Calculated properties

Compound	Case	Functional	Remark	Result
reaction Mo(N(CH3)2)4(g) + 12 HCOOH(g) → Mo(s) + 7 CO2(g) + 10 CO(g) + 12 H2(g) + 3 CH4(g) + 4 NH3(g)	-	r²SCAN+rVV10//rev-vdW-DF2	this method missed its lab check, putting depositions too far uphill	reaction energy (electronic) 9.70 eV; reaction free energy at 200 °C with each gas at 1 bar -7.93 eV; reaction free energy at 300 °C with each gas at 1 bar -10.94 eV; reaction free energy at 400 °C with each gas at 1 bar -13.98 eV
non-crystalline In-Zn oxide of metal composition In:Zn = 2:1	O atom (bonded to 3 In and 1 Zn; 3.38 Å from the defect) at an O vacancy (charge +2; the missing O was bonded to 4 In and 1 Zn; nearest metals In at 2.3 Å, In at 2.3 Å, Zn at 2.4 Å, In at 2.4 Å and In at 2.5 Å)	LAK on r²SCAN geometries	such values missed their lab check; a learned potential made the glass	¹⁷O C_Q 2.36 MHz